Simulation summary

We ran transition-state theory on rev-vdW-DF2//r2SCAN+rVV10 on the reaction Ru(tmm)(CO)2* + H2 → Ru(tmm)(CO)(H2)* + CO on amorphous Si3N4 with 4.3 NH2 and 4.3 NH per nm², carrying the product of Ru(tmm)(CO)3 → Ru(tmm)(CO)2* + CO (lateral cell area 1.16 nm², under 10 Pa of gas) (remark: not checked against measurements; a lower path may exist; its edge-sharing tetrahedra may be unusually reactive; one patch of a glass that a learned potential made; the slab has a lower form; with estimated vibrations) and found that its log10 of the forward rate constant from the adsorbed state (s⁻¹) at 250 °C is -5.9. We ran RPBE on rescaled r2SCAN geometries on hydrogen trapped by the aluminum vacancy in CuAl2 [I4/mcm, no. 140] (H in 2-fold Al coordination) (remark: not checked against measurements) and found that its binding energy of interstitial hydrogen to the vacancy excluding ZPE (positive for attraction) is 0.20 eV and its vacancy trap binding energy for the hydrogen interstitial (attraction positive, r2SCAN ZPVE included) is 0.19 eV. We ran r2SCAN+SOC + Boltzmann transport with a constant mean free path on Hf3P2 [Pnma, no. 62] (r2SCAN-relaxed structure, b < c < a) (remark: not checked against measurements) and found that its transverse orbital magnetoresistance Δρ/ρ at Bλ = 100 T nm (averaged over three axes) is 3.0 %, its transverse orbital magnetoresistance Δρ/ρ at Bλ = 1000 T nm (averaged over three axes) is 65 %, its relative resistivity change from orbital motion in a longitudinal magnetic field, averaged over three axes at Bℓ = 100 T nm is 0.75 % and its relative resistivity change from orbital motion in a longitudinal magnetic field, averaged over three axes at Bℓ = 1000 T nm is 13 %. When thermal ALD, film: NiSi2, starting surface: NiSi2(111), Si-terminated, pulse sequence: NiCl2, SiH4, H2 (doses: 10 Pa for 2 s then 100 Pa for 10 s then 100 Pa for 10 s, with 5 s purges) is calculated with a mean-field microkinetic model on RPBE//rev-vdW-DF2 (worse than guessing on published processes) (remark: this model missed its lab check; growth from the precursor alone may be false; some by-products' volatility is assumed; saturation is unsure, as dense layers rebuild the surface; no growth of NiSi2; that may be false, as this functional puts deposition too far uphill; not yet steady), the net Ni growth per cycle at 200 °C is 0.00 atoms/nm² and the net Si growth per cycle at 200 °C is 0.00 atoms/nm². When an O atom (of a hydroxyl; neighbours In at 2.22 Å (which has 6 O), In at 2.25 Å (6 O), Zn at 2.32 Å (5 O); H at 0.976 Å; 0.98 Å from the defect) at interstitial H (charge +1; as a hydroxyl; nearest metals Zn at 2.3 Å, In at 2.7 Å, In at 2.7 Å, In at 2.8 Å and Zn at 3.0 Å) in a-InGaZnO4 (cooling rate 3 K/ps) is calculated with LAK with a full core hole on r2SCAN geometries (remark: such values missed their lab check; a learned potential made the glass), the oxygen K-edge absorption threshold shift ΔE relative to the same atom in the absence of the defect is 1.93 eV and the ΔE_centroid (O K-edge XAS, relative to the same atom without the defect) is 0.58 eV. When the cleavage of the Ga–P bond by aqueous OH⁻ in the Ga(OH)2(H2O)-PH2 cluster model of GaP (1 further explicit water, etchant at 1 mol/L, hydrolysis) is calculated with PBE0-D3(BJ)/SMD//B3LYP-D4 (remark: this method missed its lab check; includes the metal's uptake of water; the metal may hold too few waters; with so few waters the separated reactants lie too high, so the etchant seems too reactive), the ΔG(separated reactants → reactant complex) at 25 °C is -76.7 kJ mol⁻¹, the free energy ΔG at 25 °C of the first activated complex, in which Ga-O forms as Ga-P breaks, taking the separated reactants as zero is 25.6 kJ mol⁻¹, the Gibbs energy of the intermediate relative to the separated reactants (with the bond broken and no new group other than water on the metal, 25 °C) is -1.6 kJ/mol and the G(product complex) − G(separated reactants) at 25 °C is -79.0 kJ mol⁻¹. We ran r2SCAN ΔSCF on an N atom (bonded to 5 Ti at 2.04 to 2.18 Å and 1 Hf at 2.68 Å; in the electrode's outer plane) in a stack of monoclinic HfO2(010) between TiN(001) electrodes (remark: atoms' shifts narrowly missed their lab check; one small model of the interface; the stack has a lower, rebuilt form) and found that its XPS binding energy of N 1s with respect to the Fermi level, calibrated to a single experimental line is 396.92 eV and its N 1s BE shift vs. the electrode-interior average is -0.11 eV. We ran RPBE//r2SCAN+rVV10 on originally adsorbate-free Si(111) in the (2×2) adatom/rest-atom reconstruction, with 2.6 H nm⁻² added by adsorption (in-plane supercell area: 1.53 nm2) (remark: a rebuilt layer, which a real surface needn't reach; r2SCAN+rVV10 missed its lab check on level shifts) and found that its change in vacuum level on surface modification, aligned to the potential in the slab interior is -0.18 eV. When an H atom (neighbours Ga at 1.59 Å (which has 4 O); nearest O at 2.51 and 2.52 Å) at an O vacancy holding two H (charge 0; as two H on metals; the missing O was bonded to 1 In and 3 Ga; nearest metals Ga at 2.1 Å, Ga at 2.1 Å, In at 2.3 Å, Ga at 2.8 Å and In at 3.5 Å) in amorphous indium-gallium oxide (1:5 In:Ga) is calculated with r2SCAN meta-GGA (remark: such values missed their lab check, which had only other elements; a learned potential made the glass), the electric quadrupole coupling constant C_Q of the ²H nucleus is 0.064 MHz and the η (EFG) is 0.05. When polar orthorhombic (Pca21) HfO2 with Al on 6.25% of the cation sites and Nb on 6.25% of the cation sites (stress-free, one quasi-random Hf28Al2Nb2O64 cell) is calculated with r2SCAN meta-GGA (remark: not checked against measurements), the mean electronic dielectric constant is 4.74. When iPrOH adsorbed on bare Mo(110) (molecular adsorbate, areal density 0.89 nm⁻²) is calculated with r2SCAN+rVV10, the deformation energy of the surface is 0.09 eV, the deformation energy of the adsorbate is 0.09 eV, the E_int between the deformed adsorbate and surface is -1.38 eV and the change in nonlocal dispersion energy on adsorption is -0.38 eV. We ran r2SCAN+rVV10//rev-vdW-DF2 on the reaction PH3* → PH2* + H* on Ni/Si-terminated NiSi(010) (axes b < a < c) (remark: not checked against measurements) and found that its energy of reaction with all species adsorbed separately is -0.89 eV.